crystal  symmetry  theory  G_Hill [GPa]  aggregate Young's modulus Y (VRH) [GPa]  Poisson's ratio (Voigt–Reuss–Hill average)  longitudinal wave velocity of the polycrystalline aggregate [km/s]  polycrystalline shear wave velocity [km/s]  θD from the mean sound velocity [K]
LiP3O8  C2/m  SevenNet-0 (machine-learned potential)  23.27  59.63  0.281  5.360  2.958  430.4